Formula, System, Theory, Remark, Result
reaction Rh(acac)(cod)* → Rh(cod)* + acac* on Rh(211) precovered with 7.9 NH per nm², "1.78 nm² cell, acac: acetylacetonate, cod: 1,5-cyclooctadiene", RPBE//rev-vdW-DF2, any barrier to entering the layer is left out, transition-state energy relative to the gas-phase reactant 1.81 eV
(CH3)2NNH2* → CH3N(CH2)NH2* + H* on Ru(0001) precovered with 1.3 cod nm⁻², "1.59 nm² cell, cod: 1,5-cyclooctadiene", r2SCAN+rVV10//rev-vdW-DF2, the same calculation in rev-vdW-DF2 missed its lab check on clean surfaces' barriers; any barrier to entering the layer is left out, transition-state energy relative to the gas-phase reactant -1.00 eV
dissociation of TiCl4* into TiCl3* and Cl* on the Si-terminated C54 TiSi2(111) surface precovered with 5.9 I atoms/nm², A = 1.36 nm², RPBE//rev-vdW-DF2, "the layer has a lower arrangement that the search missed; any barrier to entering the layer is left out; only an estimate, as no saddle converged", transition-state energy relative to the gas-phase reactant 1.13 eV
reaction Mo(CH2CHCH2)Cp(CO)2* → Mo(CH2CCH2)Cp(CO)2* + H* on Mo(321) precovered with 10.8 NH per nm², A = 1.67 nm², rev-vdW-DF2, this method missed its lab check on clean surfaces' barriers, transition-state energy relative to the gas-phase reactant 0.44 eV
RuO4* → RuO3* + O* on Ru/Si-terminated CsCl-type RuSi(110) with 6.2 Cl/nm² preadsorbed, A = 0.97 nm², RPBE//rev-vdW-DF2, "the saddle has no imaginary mode on a rigid slab; the surface itself rearranges; the layer rearranges into a higher form than its reference, and a lower one may exist; the search may have missed a lower arrangement of the layer", transition-state energy relative to the gas-phase reactant -1.38 eV; ΔE_TS relative to the clean surface (gas-phase reference for both) 0.93 eV
reaction TiCl4* → TiCl3* + Cl* on Al-terminated γ-TiAl(110) precovered with 3.7 CH3CH(CH2)CH3 per nm², A = 1.37 nm², rev-vdW-DF2, "this method missed its lab check on clean surfaces' barriers; the barrier may be too high, as the path starts above the reactants' lowest state; the surface itself rearranges; the layer rearranges into a higher form than its reference, and a lower one may exist; may include a further rebuilding of the surface; any barrier to entering the layer is left out", transition-state energy relative to the gas-phase reactant -0.33 eV
dissociation of adsorbed Al(C2H5)3 into adsorbed Al(C2H5)2 and C2H5 on the Al/Rh-terminated RhAl(110) surface already bearing 4.0 C2H5 per nm², A = 1.01 nm², optB88-vdW//rev-vdW-DF2, "the same calculation in rev-vdW-DF2 missed its lab check on clean surfaces' barriers; the barrier may be too high, as the path starts above the reactants' lowest state; the layer rearranges into a higher form than its reference, and a lower one may exist; the saddle is mainly another motion than the bond's breaking", transition-state energy relative to the gas-phase reactant -0.37 eV; ΔE_TS relative to the clean surface (gas-phase reference for both) 1.05 eV
WCl6* → WCl5* + Cl* on Si-terminated tetragonal WSi2(112) with 6.4 Cl/nm² preadsorbed, A = 1.24 nm², r2SCAN+rVV10//rev-vdW-DF2, "the same calculation in rev-vdW-DF2 missed its lab check on clean surfaces' barriers; the layer has a lower arrangement that the search missed; the barrier may be too high, as the path starts above the reactants' lowest state; the surface itself rearranges; the layer rearranges into a higher form than its reference, and a lower one may exist; may include a further rebuilding of the surface; any barrier to entering the layer is left out", transition-state energy relative to the gas-phase reactant -0.58 eV
reaction Ir(EtCp)(CO)2* → Ir(cyclo[C(CHCH3)CHCHCHCH])(CO)2* + H* on Ir(111) precovered with 5.6 NH per nm², A = 1.61 nm², optB88-vdW//rev-vdW-DF2, "the same calculation in rev-vdW-DF2 missed its lab check on clean surfaces' barriers; the layer has a lower arrangement that the search missed; the layer rearranges into a higher form than its reference, and a lower one may exist; the search may have missed a lower arrangement of the layer", transition-state energy relative to the gas-phase reactant -1.89 eV; ΔE_TS relative to the clean surface (gas-phase reference for both) 1.10 eV
reaction MoH2Cp2* → MoHCp2* + H* on Si-terminated tetragonal MoSi2(112) precovered with 3.0 (Cp) per nm², A = 1.65 nm², rev-vdW-DF2, this method missed its lab check on clean surfaces' barriers; the search may have missed a lower arrangement of the layer; any barrier to entering the layer is left out, transition-state energy relative to the gas-phase reactant -0.23 eV
"surface CoH(PF3)4 splitting into CoH(PF3)3 and PF3, all adsorbed, on Co/Si-terminated CoSi(100) precovered with 2.6 N(CH3)2 per nm²", A = 1.56 nm², rev-vdW-DF2, "this method missed its lab check on clean surfaces' barriers; only an estimate, as no saddle converged", transition-state energy relative to the gas-phase reactant 0.46 eV
reaction Ni(CH2CHCH2)(Cp)* → Ni(CH2CHCH)(Cp)* + H* on Ni/Si-terminated NiSi(111) precovered with 7.8 Ni per nm², A = 1.16 nm², rev-vdW-DF2, "this method missed its lab check on clean surfaces' barriers; the barrier may be far too high, as the path may not begin at the reactant's lowest pose", transition-state energy relative to the gas-phase reactant -2.73 eV